Computed values

* polar orthorhombic (Pca21) ZrO2 with Ce on 12.5% of the cation sites, (001) film, 0% biaxial strain, Zr28Ce4O64 SQS cell, homogeneous polarization switching via the tetragonal phase: HSE06 on r2SCAN+rVV10 geometries calculated VBM–CBM gap (at the transition state) 4.01 eV
* a-Ru30Si45O25, structure obtained by quenching the liquid: LDA on PBEsol geometries (remark: its elements have begun to separate, so it may depend on the cell's size; a learned potential made the glass) DOS at the Fermi level 0.28 states/(eV atom)
* the gas-phase protolysis MoH2(EtCp)2 + CH3OH → MoH(CH3O)(EtCp)2 + H2: PW6B95-D3(BJ)//ωB97X-D3(BJ) (remark: the same calculation in ωB97M-V missed its lab check on activation energies) ΔH‡(298 K) relative to separated reactants on the singlet surface 211.6 kJ mol⁻¹
* wurtzite ZnO(0001) with a bridging hydroxyl coverage of 5.6 OH/nm², reaction O-H* + Ga(NMe2)3 → O-Ga(NMe2)2* + HNMe2 (first ligand exchange), A = 1.08 nm² per surface cell: r2SCAN+rVV10 (remark: a more strongly bound state lies off this path; the polar slab has an unscreened field) ΔZPE‡ (transition state minus adsorbed state) -0.01 eV, zero-point energy correction to the adsorption energy before reaction 0.04 eV
* c-In2O3, Br_{O}, M_tot = 1 μ_B at q = +2, M_tot = 0 μ_B at q = +1: DFT (r2SCAN) (remark: one charge would lose its carrier to a band; the host itself traps this carrier about as well; this method missed its lab check) (+1/+2) double donor level above the valence band -0.23 eV, (+1/+2) double donor level below the conduction band 1.90 eV
* amorphous InGaO_x (In/Ga = 1/2), O atom (bonded to 1 In and 2 Ga at 1.85 to 2.45 Å), pristine, quenched model 8: DFT (r2SCAN) (remark: such values missed their lab check; a learned potential made the glass) nuclear quadrupole coupling constant C_Q of ¹⁷O 4.44 MHz, EFG tensor asymmetry 0.52
* Al_4/m-HfO2(-111) with 2.3 terminal OH/nm² and 2.3 bridging OH/nm², lowest-energy isomer identified, without surface reaction: rev-vdW-DF2 (remark: the same calculation in r2SCAN+rVV10 missed its lab check; rests on an intact structure that is metastable against reacting with the surface) adatom detachment energy (one atom, final state an isolated adatom) 0.71 eV, fragmentation energy into adsorbed clusters of 2 and 2 atoms 1.29 eV
* Cl-covered Au(111) at a coverage of 10.3 Cl atoms/nm², starting from the clean surface, reaction HCl(g) → Cl(surface) + 1/2 H2(g), surface area of 0.87 nm² per cell: r2SCAN+rVV10 (remark: this method missed its lab check; a rebuilt layer, which a real surface needn't reach) cumulative average reaction energy up to this coverage, starting from zero -0.04 eV
* amorphous InZnO_x (In/Zn = 1/5), Zn atom (neighbours O at 1.92, 1.95, 1.97 and 2.13 Å; nearest metal Zn at 2.94 Å; 2.45 Å from the defect) at interstitial H (charge +1; as a hydroxyl; nearest metals Zn at 2.4 Å, Zn at 2.4 Å, Zn at 2.5 Å, Zn at 2.8 Å and Zn at 2.8 Å): DFT (r2SCAN) (remark: such values missed their lab check; a learned potential made the glass) ⁶⁷Zn quadrupolar coupling constant C_Q -20.7 MHz, EFG tensor asymmetry 0.70
* interstitial O near the SiO2/Si(110) interface, 0.3 Å into the amorphous SiO2 from interface 1, bonded to 2 Si at charge 0: hybrid DFT (HSE06) (remark: one site in one model; shallow levels aren't counted; the defect moves or rebonds away from this site) charge state of lowest formation energy over the whole Si band gap 0.00 e
* Si(111), with one Cl on each top Si atom, C atom (in CF2; bonded to 2 F, and to Cl and Si of the surface) of reacted CF2 (turned into CClF2 (with Cl from the slab, on Si)), coverage 0.87 per nm²: r2SCAN ΔSCF on r2SCAN+rVV10 geometries (remark: not checked against measurements; other products may be lower) C 1s core-level shift with respect to C bound to 2 F atoms in gaseous CF2 -3.29 eV, initial-state component of the C 1s binding energy shift with respect to C coordinated by 2 F atoms in gaseous CF2 0.82 eV, final-state component ΔE_final of the C 1s shift from C bonded to 2 F in CF2 gas -4.11 eV
* Rh(CH2CHCH2)3* on NH-precovered Rh(111), 5.7 NH nm⁻², in-plane cell area 1.57 nm²: optB88-vdW//rev-vdW-DF2 (remark: the same calculation in rev-vdW-DF2 missed its lab check on clean surfaces; an adsorbed state may be short-lived; it may split as it lands; it binds differently on the clean surface) adsorption energy difference from the bare surface (positive if weaker) 0.88 eV